DFT results

| formula | symmetry | case | method | ionization energy [eV] |
|---|---|---|---|---|
| fluorite-type CoF2 (331) | - | top layer F, then Co, from the bulk band edges | hybrid DFT (HSE06) | 7.7 |
| HfS2 (101) | P21/m | top layer S, then S and Hf, from the bulk band edges | hybrid DFT (HSE06) | 7.0 |